Simulation summary

crystal; system; theory; remark; result
Pca2₁ Hf0.25Zr0.75O2 with 6.25% Ce on the cation sites; 0 GPa, Zr23Hf7Ce2O64 quasirandom supercell, single configuration; r²SCAN+rVV10; -; "unit-cell volume per cation site 34.19 Å3; average anion off-centring along the polar direction, relative to the fluorite sites 0.280 Å"
bare Pt(111); reaction MoO2Cl2 → MoO2Cl* + Cl*, 1.07 nm² cell; RPBE//r²SCAN+rVV10; "r2SCAN+rVV10 missed its lab check on barriers; a higher saddle may lie on the way; a lower path may exist; its electronic state is in doubt; the adsorbed molecule has a nearly broken bond"; barrier height measured from the adsorbed state 0.01 eV
sapphire (Al2O3); H interstitial defect neighboring substitutional Ga on the Al site, charge -1, atom: Al with 1 H at 1.75 Å and 6 O at 1.87 to 2.09 Å, 1.8 Å from the defect; r2SCAN; -; "net Bader charge on Al in the ground state 2.52 e; Al Bader charge variation ΔQ with respect to the perfect lattice 0.00 e"
an isolated pair of neutral Ga and Re atoms; lowest electronic state found, relative to the separate atoms; scalar-relativistic r²SCAN; "not checked against measurements; lacks spin-orbit coupling, which matters here"; "interaction energy at a separation of 1 Å 171.2 eV; interaction energy at a separation of 1.1 Å 107.9 eV; interaction energy at a separation of 1.2 Å 68.77 eV; interaction energy at a separation of 1.3 Å 44.04 eV; interaction energy at a separation of 1.4 Å 28.24 eV; interaction energy at a separation of 1.5 Å 17.36 eV"
scandium-doped wurtzite GaN (16.7% of cation sites); (0001) thin film under -1% biaxial strain, one quasirandom Ga40Sc8N48 supercell; PBEsol; not checked against measurements; piezoelectrically stiffened longitudinal sound velocity along the c axis 7.57 km/s
zinc-blende AlP; substitutional Sb on the P site, neutral charge state, defect density 1×10²⁰ cm⁻³; PBEsol (partly with r²SCAN force constants) + T-matrix and Boltzmann transport; the same calculation in r2SCAN missed its lab check; "drop in κ_lat at T = 300 K 54 %; extra thermal resistivity at T = 300 K 14 m K/kW"
Ti adatom on suspended graphene with a double vacancy in which 4 of the edge carbons are substituted by N; -; rev-vdW-DF2 on r²SCAN+rVV10 geometries; the same calculation in r2SCAN+rVV10 missed its lab check; "depth of the deepest binding site below the free-atom energy (positive if bound) 8.41 eV; energy at the top of the pass-through barrier, relative to the atom far from the sheet -7.96 eV; energy at the most stable site relative to an adatom on the pristine sheet -6.65 eV; transition-state energy of through-layer migration, adatom on the pristine layer as reference -6.20 eV"
Al substituting for Ni at the asymmetric 35.4° grain boundary (1 -4 1)/(-11 -4 5) (Σ27) in CsCl-type NiAl; lowest arrangement found, 7.66 antisite atoms per nm²; LAK + Landauer transport; "the same calculation in r2SCAN missed its lab check on pure metals' clean boundaries; may depend on the cell's size"; "specific resistance 1.31 fΩ m²; mean electron reflection probability for incidence from the (1 -4 1) grain 56.5 %; mean electron reflection probability for incidence from the (-11 -4 5) grain 57.6 %; Landauer conductance per unit cross-sectional area 0.4358 ×10¹⁵ S/m²"
an isolated pair of neutral Ga and Ag atoms; lowest electronic state found, the interaction energy over the bare nuclei's repulsion; scalar-relativistic r²SCAN; not checked against measurements; "screening function of the repulsive pair potential at 1.3 Å 0.00246; screening function of the repulsive pair potential at 1.4 Å 0.00165; screening function of the repulsive pair potential at 1.5 Å 0.00107; screening function of the repulsive pair potential at 1.6 Å 0.000664; screening function of the repulsive pair potential at 1.8 Å 0.000180; screening function of the repulsive pair potential at 2 Å -5.88e-05"
amorphous gallium-zinc oxide (1:2 Ga:Zn); "O atom (bonded to 2 Ga and 1 Zn; 2.75 Å from the defect) (the lower in coupling of 2 such) at an O vacancy (charge +2; the missing O was bonded to 1 Ga and 2 Zn; nearest metals Zn at 2.1 Å, Ga at 2.5 Å, Zn at 2.5 Å, Ga at 2.6 Å and Ga at 3.7 Å)"; HSE06 on r²SCAN geometries; "such values missed their lab check; a learned potential made the glass"; C_Q (e²qQ/h) of ¹⁷O 4.51 MHz
Al(acac)I2* → Al(acac)I* + I* on the Al/Rh-terminated RhAl(110) surface; acac: acetylacetonate; harmonic transition-state theory on RPBE//rev-vdW-DF2; "a pose with a barely broken bond is lower; the barrier may be too low, as DFT didn't follow the whole path"; log10(k_rev/s⁻¹) at 300 °C, per site at unit coverages 12.1
PH2* on the Si-terminated hexagonal MoSi2(10-11) surface; -; rev-vdW-DF2; the surface itself rearranges; "q_Bader(ads) -0.42 e; work function shift on adsorption at 1 adsorbate per 1.07 nm² -0.44 eV; upper end of the adsorbate's harmonic vibrational spectrum 2326 cm^-1"
an extra Mo atom in amorphous Ta2N; relaxed from the largest voids, mean over sites; r2SCAN; a learned potential made the glass; "q_Bader(Mo) at the lowest-barrier saddle point 0.12 e; volume enclosed by the zero-flux surfaces around Mo at the lowest-barrier hop's saddle point 17.1 Å3; m_Mo at the transition state (TS) of the lowest-barrier hop 0.0 Bohr magnetons; minimum Mo–neighbour separation at the saddle point of the most facile hop 2.09 Å"
reaction Ru(EtCp)(dmpd)* → Ru(cyclo[C(CHCH3)CHCHCHCH])(dmpd)* + H* on Ru(0001) precovered with 10.1 H per nm²; 1.59 nm² cell, dmpd: 2,4-dimethylpentadienyl; harmonic transition-state theory on r²SCAN+rVV10//rev-vdW-DF2; "the same calculation in rev-vdW-DF2 missed its lab check on clean surfaces' barriers; the search may have missed a lower arrangement of the layer; any barrier to entering the layer is left out; may be too fast, as any rise to the separated fragments isn't counted"; log₁₀ of the reaction probability per gas-surface collision at 300 °C, without blocking by the layer 0.0
SiF3I(ads) → SiF2I(ads) + F(ads) on Si-terminated RhSi(011) (MnP type, axes b < a < c); -; optB88-vdW//rev-vdW-DF2; "the same calculation in rev-vdW-DF2 missed its lab check; further bonds break past the saddle"; "activation energy from the adsorbed reactant 0.67 eV; transition-state energy referenced to the vapor-phase reactant 0.15 eV"
O vacancy with added 2 F near the interface of amorphous SiO2 on amorphous InGaZnO4 (model 2); 1.2 angstroms inside the InGaZnO4 (amorphous) from interface 1; HSE06; "one site in one model; the defect moves or rebonds away from this site; a nearby site is lower; a lower structure may be missing; not checked against measurements"; "E_B (bound if positive) relative to 2 separate interstitial F atoms at 7.0 Å in a-InGaZnO4, for E_F = E_VBM(a-InGaZnO4) -4.12 eV; energy gained by binding 2 separate interstitial F atoms from 7.0 Å into a-InGaZnO4 (positive if bound), E_F at the middle of the a-InGaZnO4 band gap 2.04 eV; E_b (positive = bound) vs. 2 isolated interstitial F atoms 7.0 Å into a-InGaZnO4, E_F at the CBM of a-InGaZnO4 2.04 eV"